silver manganese aluminum sulfide Ag₂MnAlS₄ in I4̄, neutral Ag vacancy (site 2 of 2), 32-atom supercell by MS-PBEl (remark: doubtful: the average over energy may be far from the value at the Fermi level itself, and can even change the other way) → average DOS within approximately ±0.4 eV of the Fermi level 0.375 states/eV per atom
copper phosphide Cu₂P in P4/nmm by PET-MAD-S 1.6 (machine-learned potential) → lowest zone-center optical phonon frequency (negative if imaginary) 47.42 cm^-1
RhCo3Ni2 in P3m1, (11-20) surface, 6.3 Å film by HSE → average DOS within approximately ±0.2 eV of the Fermi level 0.214 states/eV per atom, spin polarization ratio near the Fermi energy -0.55 %, largest local magnetic moment (spin contribution) 2.195 Bohr magnetons
CdI2-type HfS₂, freestanding sheet, 3L by rev-vdW-DF2 → cleaving energy 0.34 J/m2